Simulation summary

orthorhombic Co2Ni2ZnO8 [Imm2, orthorhombic], element: Li by derived from the filling of voids (a learned potential's choice of filling) => capacity on filling it with Li 62 mAh/g